Calculated properties

With G0W0 with spin-orbit coupling, we obtain for rhombohedral perovskite BiAlO3 a calculated band gap of 4.0 eV.
Calculations on tetragonal tantalum silicide (Ta4Si) (space group P42/m, tetragonal) with DFT-r2SCAN yield a calculated band gap of 0.0 eV.
Calculations on KSr5Ti4NbVN12 (space group P4mm) with DFT-r2SCAN yield a calculated band gap of 0.0 eV.
Calculations on beta-molybdenum digermanide (space group I4/mmm, tetragonal) with DFT-r2SCAN yield a calculated band gap of 0.0 eV. In experiments on MoGe2 (phase not stated), the band gap is 0 eV (metallic, no gap).
Calculations on PBrCl4 (space group P4/nmm) with r2SCAN+rVV10 yield a calculated band gap of 2.7 eV.
With DFT-r2SCAN, we obtain for hexagonal aluminum tungsten nitride (Al2WN4) (space group P63/mmc, hexagonal) a calculated band gap of 0.9 eV.
With DFT-HSE06, we obtain for Cs2GeSi (space group P23) a calculated band gap of 2.0 eV.
Calculations on K8Pb2O7(O2) (space group P1) with DFT-HSE06 yield a calculated band gap of 2.7 eV.
Calculations on triclinic MnSb2Se5 (space group P1, triclinic) with r2SCAN+rVV10 yield a calculated band gap of 0.0 eV.
Calculations on HfO(C2O4) (space group R-3m) with r2SCAN+rVV10 yield a calculated band gap of 2.5 eV.
Calculations on tetragonal Ba2Bi2OSe4 (space group P4/mmm, tetragonal) with DFT-r2SCAN (remark: without spin-orbit coupling) yield a calculated band gap of 0.1 eV.
Calculations on MgSnP2 (space group Pbam) with DFT-r2SCAN yield a calculated band gap of 1.0 eV.
Calculations on Ni2O3 (space group R-3) with r2SCAN+U yield a calculated band gap of 0.6 eV.
Calculations on Ca3LaAlAs4 (space group Pnnm) with DFT-r2SCAN yield a calculated band gap of 0.8 eV.
Calculations on rhombohedral titanium molybdenum selenide (TiMo6Se8) (space group R-3, rhombohedral) with DFT-r2SCAN yield a calculated band gap of 0.0 eV.
Calculations on monoclinic protactinium tin oxide (Pa2Sn4O9) (space group C2/m, monoclinic) with DFT-HSE06 yield a calculated band gap of 1.8 eV.
With DFT-HSE06, we obtain for tetragonal K3Tc2O4F3 (space group I4/mmm, tetragonal) a calculated band gap of 1.8 eV.
With DFT-HSE06, we obtain for tetragonal potassium iron oxide (K3FeO2) (space group P41212, tetragonal) a calculated band gap of 2.6 eV.
Calculations on rhombohedral antimony trisulfide (space group R-3m, rhombohedral) with r2SCAN+rVV10 yield a calculated band gap of 0.5 eV. When Sb2S3 (Pnma) is measured, the band gap is 1.62 eV.
Calculations on Cs2AgRhCl6 (space group Fm-3m) with HSEsol yield a calculated band gap of 2.2 eV.
With DFT-HSE06, we obtain for B3N3I2 (space group Pc) a calculated band gap of 1.6 eV.
Calculations on orthorhombic iron fluoride (Fe2F7) (space group Imma, orthorhombic) with r2SCAN+U yield a calculated band gap of 1.4 eV.
Calculations on tetragonal copper(I) azide (space group I41/amd, tetragonal) with DFT-HSE06 yield a calculated band gap of 2.0 eV. When CuN3 (I41/a) is measured, the band gap is 4.17 eV.
With r2SCAN+rVV10, we obtain for Pt2ZrSe4 (space group P63/mmc) a calculated band gap of 0.0 eV.